Calculated properties

DFT (PBEsol) gives ordered BaAuAgSn1.5Ge0.5 in C2 a V/N of 24.9 Å^3/atom.
DFT (PBEsol) predicts that ordered In0.5Al0.5Bi in Pmmn has a density of 8.587 g cm⁻³, an avg. NN distance rNN of 3.022 Å, a lattice parameter a of 3.278 Å, a lattice constant b of 6.013 Å, a c-axis length of 10.98 Å and an average of the 8 shortest interatomic distances from the Bi site of 3.174 Å.
HSE06 hybrid DFT predicts that NiCuTe (nickel copper telluride) in F-43m (10 GPa) has a lowest optical phonon frequency at Γ (imaginary shown as negative) of 143.0 cm-1.
DD-RSH-CAM gives BiKSTe in R3m a calculated Eg^dir of 2.190 eV.
BEEF-vdW gives Ru4NiPd3P4 (ruthenium nickel palladium phosphide) in P-43m a formation energy per atom of -0.43 eV/atom.
SCAN+rVV10 predicts that SrMg6Y in P4/mmm has a mean density of states in a window of roughly ±0.2 eV centred on EF of 0.753 states/eV per atom.
DFT-LDA predicts that ordered GeS0.4Se0.4Te0.2 in R3m (remark: doubtful: it relaxed to a cell whose proportions differ from the given one's by over 8%) has a formation energy per atom of -0.22 eV/atom.
DFT (PBEsol) predicts that ZrRuZnIn intermetallic in F-43m (in the ZrCoZnIn lattice) has a mean density of states in a window of roughly ±0.2 eV centred on EF of 0.794 states/eV per atom, an average band velocity magnitude at EF of 3.250 10⁵ m/s, an orientationally averaged unscreened plasma frequency of 4.175 eV and an orientation-averaged ρλ product of 10.85 10⁻¹⁶ Ω m².
HSE06 hybrid DFT gives Ti3NbMoGe3 in P4mm a mean density of states in a window of roughly ±0.2 eV centred on EF of 0.327 states/eV per atom, a spin polarization near the Fermi level of 8.94 % and a maximum spin magnetic moment on a single atom of 0.847 Bohr magnetons.
HSE06 hybrid DFT predicts that α-MgH2 has a calculated Eg^dir of 5.864 eV.
r2SCAN meta-GGA predicts that ZnPb2Sn2Te5 (zinc lead tin telluride) in Imm2 has a formation energy per atom of -0.32 eV/atom.
HSE06 hybrid DFT gives NaCaYF6 in P3 (remark: without LO-TO splitting) a highest optical phonon frequency at Γ of 427 cm-1.
HSE06 hybrid DFT gives wurtzite InP in P63mc (+3% [11-20]/[0001] shear strain) a lowest optical phonon frequency at Γ (imaginary shown as negative) of 55.87 cm-1.
DFT (PBEsol) predicts that MoTiCN in P4mm has a lowest optical phonon frequency at Γ (imaginary shown as negative) of 127.6 cm-1.
DFT (PBEsol) predicts that AuSnAs (gold tin arsenide) in R3m (remark: doubtful) has a mean clamped-ion dielectric constant of 13.04 and a long-wavelength index of refraction (isotropic average) of 3.610.
DFT (PBEsol) gives Ca2Ga3Zn intermetallic in Cm an intrinsic resistivity at 300 K of 27.9 μΩ-cm.